Fe5Co4(110) in I4/mmm (slab thickness = 17.8 Å) was studied in EAM (force field), where its γ_surf equals 1.69 J/m².

Cs2Te3 in Immm was studied in LDA, where its average electron effective mass equals 0.22 m0.